First-principles data

HSE06 ΔSCF on r2SCAN geometries predicts that an O atom (neighbours Ga at 1.86 Å (which has 4 O), Zn at 1.98 Å (5 O), Ga at 2.09 Å (6 O), In at 2.39 Å (3 O); 3.49 Å from the defect) at an O vacancy (charge 0; the missing O was bonded to 1 In, 1 Ga and 2 Zn; nearest metals In at 1.5 Å, Ga at 1.8 Å, Zn at 2.2 Å, Zn at 2.7 Å and Ga at 3.5 Å) in amorphous InGaZnO4 (cooled at 3 K/ps) (remark: not checked against measurements; a learned potential made the glass; includes a lasting rearrangement of the glass) has an O 1s core-level binding energy shift relative to the O average in the defect-free film of 0.12 eV.